Simulation summary

Crystal, Space group, Theory, Result
Sr3GaN3, P63/m, r2SCAN meta-GGA, electronic contribution to the dielectric constant from r2SCAN 6.08
Sn3GeO5, "P2_1, No. 4", HSE06 hybrid DFT, computed energy band gap 2.32 eV
SnZnMgO4, "Imma, No. 74", r2SCAN meta-GGA, magnetic moment 0.00 μB per atom
MnSnF4, P-1, r²SCAN+U, highest magnetic moment on any atom 4.25 Bohr magnetons; μ0M 0.00 T; E(lowest non-FM order) − E(FM) -10 meV per magnetic atom